Simulation summary

formula & space group & theory & remark & result \\
\hline
Sc$_4$Ir$_2$Mg & R$\bar{3}$m & PET-OMAD-S (machine-learned potential) & - & shear modulus (Hill average) 27.45 GPa; Young's modulus (Hill average) 75.81 GPa; elastic constant C11 138.1 GPa; elastic constant C12 95.61 GPa; elastic constant C13 87.20 GPa; elastic constant C33 140.9 GPa \\
Ge$_6$SSe$_3$Te$_2$ & P3m1 & PET-MAD-S 1.6 (machine-learned potential) & - & shear modulus (Hill average) 22.39 GPa; Young's modulus (Hill average) 54.52 GPa; elastic constant C11 84.82 GPa; elastic constant C12 23.24 GPa; elastic constant C13 23.11 GPa; elastic constant C33 27.48 GPa \\
LiNbIrAl & F-43m & PET-OMat-S+D3(BJ) (machine-learned potential) & - & shear modulus (Hill average) 102.6 GPa; Young's modulus (Hill average) 259.3 GPa; elastic constant C11 272.2 GPa; elastic constant C12 138.4 GPa; elastic constant C44 136.7 GPa; Poisson's ratio (Hill average) 0.264 \\
gillespite-type SrCrSi$_4$O$_{10}$ & - & DFT (PBEsol) & - & shear modulus (Hill average) 37.01 GPa; Young's modulus (Hill average) 98.46 GPa; elastic constant C11 197.8 GPa; elastic constant C12 90.24 GPa; elastic constant C13 61.78 GPa; elastic constant C33 105.1 GPa \\
Y$_2$ScIrIn$_3$Sn$_2$ & Amm2 & SevenNet-0 (machine-learned potential) & doubtful: it relaxed to a cell whose proportions differ from the given one's by over 8% & shear modulus (Hill average) 9.47 GPa; Young's modulus (Hill average) 26.97 GPa; Poisson's ratio (Hill average) 0.424; longitudinal speed of sound in a polycrystal 3.087 km/s; transverse speed of sound in a polycrystal 1.122 km/s; elastic Debye temperature 130.7 K \\
CoNi$_2$Pb & P4/mmm & SevenNet-l3i5 (machine-learned potential) & - & shear modulus (Hill average) 52.20 GPa; Young's modulus (Hill average) 138.9 GPa; elastic constant C11 184.8 GPa; elastic constant C12 111.1 GPa; elastic constant C13 108.8 GPa; elastic constant C33 202.7 GPa \\
In$_5$Sn$_3$ & P4/mmm & PET-OMAD-S (machine-learned potential) & doubtful: it relaxed to a cell whose proportions differ from the given one's by over 8% & shear modulus (Hill average) 5.86 GPa; Young's modulus (Hill average) 16.84 GPa; elastic constant C11 59.23 GPa; elastic constant C12 32.43 GPa; elastic constant C13 43.93 GPa; elastic constant C33 43.69 GPa \\
Cs$_2$RbIrF$_6$ & I4/m & PET-OMat-S (machine-learned potential) & - & shear modulus (Hill average) 6.73 GPa; Young's modulus (Hill average) 18.93 GPa; elastic constant C11 46.03 GPa; elastic constant C12 35.19 GPa; elastic constant C13 18.37 GPa; elastic constant C33 64.83 GPa \\